Computed values

crystal & system & method & length of the terminal Nb–oxo bond [Å] & Nb–O distance to the hydroxido ligand [Å] & minimum Nb–O(H2O) bond distance [Å] & greatest niobium–oxygen bond length to an aqua ligand [Å] \\
\hline
[NbO(OH)(H2O)4]²⁺ in aqueous solution & S = 0 state in a distorted octahedral environment & B3LYP-D4/C-PCM with no outer waters & 1.708 & 1.884 & 2.121 & 2.314 \\